We ran r²SCAN molecular dynamics on one impact of a neutral 25 eV Ar atom on fluorinated m-HfO₂(1̄11) holding 18.3 F/nm², after 2.3/nm² exchanges of O for 2 F (perpendicular impact on a slab at 0 K, lateral offsets of 1.32 Å from F lying 1.0 Å above the uppermost host atom and 0.56 Å from Hf lying 0.5 Å below it, depth positive below that atom) (remark: the total energy wasn't well conserved; one trajectory, not a mean) and found that its projectile kinetic energy Ek at time 1.2 fs is 25.02 eV, its projectile kinetic energy Ek at time 7.1 fs is 24.90 eV, its projectile kinetic energy Ek at time 13 fs is 23.84 eV, its projectile kinetic energy Ek at time 19 fs is 20.03 eV, its projectile kinetic energy Ek at time 26.9 fs is 13.53 eV and its projectile kinetic energy Ek at time 32.9 fs is 6.57 eV. When near-surface diffusion of B away from the bulk in Al/Co-terminated CoAl(110) (B areal density 1.5 nm⁻², from the energetically preferred site 2.15–4.3 Å below the surface to that in the top 2.15 Å) is calculated with BEEF-vdW on rescaled rev-vdW-DF2 geometries (remark: not checked against measurements; a whole plane shifted sideways, so it may depend on the slab's size; not the effective barrier, as the route passes a lower minimum that would trap the atom), the saddle-point energy relative to the initial site, ZPE not included is 0.58 eV. When In on the Zn site in cubic Zn₄SeS₃ (P4̄3m) (ordered alloy, at the chemical-potential limit that minimizes the defect formation energy, μ_In = 0 eV and μ_Zn = -0.34 eV referenced to the elements) is calculated with r²SCAN with HSE06 band edges (remark: not checked against measurements), the E_f(q = +1, EF = E_VBM) is -1.22 eV, the E_f(q = -1, EF = E_VBM) is 4.34 eV and the formation energy ΔEf with the Fermi level at the center of the bandgap is 0.29 eV. When Al(acac)(CH3) adsorbed on Al/Cu-terminated η2-CuAl(001) (axes b < c < a) (acac: acetylacetonate) is calculated with r²SCAN+rVV10//rev-vdW-DF2 (remark: the same calculation in rev-vdW-DF2 missed its lab check), the ΔE_form (ref. Al(s), CH₄(g), H₂O(g), H₂(g)) is 2.50 eV. When an O atom (bonded to 3 In and 1 Ga at 1.89 to 2.23 Å) in amorphous InGaZnO_x (In/Ga/Zn molar ratio 2/3/1) (defect-free quenched configuration #3) is calculated with HSE06 on r²SCAN geometries (remark: such values missed their lab check; a learned potential made the glass), the C_Q(¹⁷O) is -2.64 MHz. When the reaction Mg-O + H2 → Mg-H + H-O of one molecule with one Mg-O bond in vitreous MgSiO₃ (for one 1.99 Å bond chosen as representative, with 5 O around the Mg under attack and 1 Si plus 2 Mg around the leaving O, at 121° and 145° to the bond) is calculated with PBE0-D3(BJ) on r²SCAN+rVV10 geometries (remark: not checked against measurements; a learned potential made the glass; the search is unsure in glasses with a metal), the energy of the molecular precursor state relative to the gas-phase molecule plus the empty glass is 0.15 eV. We ran r²SCAN+rVV10 on pyridine adsorbed on GaN(0001), with H on three in four of the top Ga atoms (coverage 0.95 per nm², reacted: C5H7N (with H2 from the surface, on Ga)) (remark: not checked against measurements; the slab has an unscreened polarization field; other products may be lower) and found that its reactive adsorption energy E_ads vs. gas-phase adsorbate (more negative = stronger binding) is -1.76 eV. We ran r²SCAN+rVV10 on the band of the Si-O stretch of OH bonded to Si (mixed with the bend of OH bonded to Si; motion of the slab's own bonds; the lower in wavenumber of 2 such; one mode per cell) at the reacting site before the step Zr-O-H* + Hf(NMe2)4 → Zr-O-Hf(NMe2)3* + HNMe2 (earlier: ZrCl4 binds at O-H and loses Cl as HCl, then H2O replaces the grafted group's Cl with OH, releasing HCl (three times)) on hydroxylated (101) face of α-cristobalite SiO₂ with 4.9 OH nm⁻² present as single silanols (computational cell 1.6 nm² in area) (remark: not checked against measurements) and found that its IR intensity per cell with the field normal to the surface is 53 km/mol. We ran r²SCAN+rVV10 on CaTiO₃ (perovskite, 8 f.u. cell, 4 Sr in place of Ca, 4 Zr in place of Ti) (space group P1, single quasi-random configuration, relaxed stress-free cell) (remark: not checked against measurements) and found that its Sr-site ECoN is 9.3, its maximum displacement d_max of Sr from its ideal site is 0.24 angstrom, its average bond length at the Ti sites is 1.942 angstrom, its shortest Ti–X bond (X = any bonded atom) is 1.809 angstrom, its Ti-site ECoN is 5.3 and its maximum displacement d_max of Ti from its ideal site is 0.22 angstrom. We ran r²SCAN on r²SCAN+rVV10 geometries on one N2 molecule in amorphous TiO2 (at one cell's bottleneck, in a ring of 6 Ti and 6 O atoms, centred 1.52 Å from the nearest atom of the undisturbed glass, closest contact N to Ti 2.09 Å) (remark: not checked against measurements; a learned potential made the glass; bonds of the glass change; one of the path's saddles is unconfirmed, so the barrier may be too low; a lower path may be missing) and found that its activation energy for permeation, from the gas phase to the top of the easiest path through the glass is 4.34 eV and its diffusion energy barrier ΔE_diff (top of the easiest pathway through the glass, with the lowest-energy site as zero) is 2.72 eV. When Ge on the Al site next to a vacant N site in w-aluminum nitride (spin magnetic moments of 0 and 1 μB in charge states 0 and -1, respectively, metastable in charge state 0) is calculated with HSE06 + one-dimensional multiphonon theory (remark: one charge is never the lowest (negative U); from an extrapolated curve; other routes probably dominate; such values missed their lab check badly, and real capture can be far faster), the electron trapping cross-section at 300 K, direct multiphonon mechanism, trap charge 0 before capture is 1.5e-17 cm², the electron trapping cross-section at 150 K, direct multiphonon mechanism, trap charge 0 before capture is 2.2e-17 cm², the electron trapping cross-section at 450 K, direct multiphonon mechanism, trap charge 0 before capture is 1.2e-17 cm², the electron capture coefficient Cn at 300 K by direct multiphonon capture, initial charge state 0 is 3.2e-10 cm³/s and the Ea of the electron capture cross section around 300 K, defect initially in charge state 0 is -0.02 eV. We ran r²SCAN+rVV10 with PBEsol's Born charges and ε∞ on anatase TiO₂:Nd,F (1 Nd replacing Ti, 1 F replacing O, 16-formula-unit cell) (lowest-energy config. found, stress = 0, SG P1, ideal anatase axes, a ≤ b, single domain, const. strain, T = 0 K) (remark: this method missed its lab check; the cell is polar, so this may be a frozen ferroelectric's response) and found that its lowest principal static k-value is 29.2, its intermediate principal static relative permittivity is 49.1 and its ε_static (largest eigenvalue) is 62.5.